We ran LAK on N on the O site of o-Hf0.5Zr0.5O2 sandwiched between TiN(111) electrodes having 5.6 more O per nm² (1.3 Å from the outermost electrode layer at interface 2, site with 3 Ti + 1 Zr nearest neighbours, areal density 6.3×10¹³ cm⁻²) (remark: one site in one model; the oxide holds a little charge at the Fermi level; only its sign was checked against measurements) and found that its change in electron barrier height, ΔΦ_B,n (positive = higher EWF) is 0.07 eV.
We ran GGA-PBEsol on a Ti vacancy in a stack of monoclinic ZrO2(010) between TiN(001) electrodes with 5.5 more O per nm² (4.3 Å inside the electrode from interface 1, at a site bonded to 6 N, 9.2×10¹³ per cm²) (remark: one site in one model; only its sign was checked against measurements) and found that its change in electron barrier height, ΔΦ_B,n (positive = higher EWF) is 0.02 eV.
We ran HSE06 on C_O in a stack of (010)-oriented m-HfO2 between (001)-oriented TiN electrodes (2.2 Å from the outermost electrode layer at interface 1, site with 3 Hf + 1 Ti nearest neighbours, areal density 9.4×10¹³ cm⁻²) (remark: one site in one model; includes another atom's leaving its site; includes a wider rearrangement of the stack; only its sign was checked against measurements) and found that its change in electron barrier height, ΔΦ_B,n (positive = higher EWF) is 0.14 eV.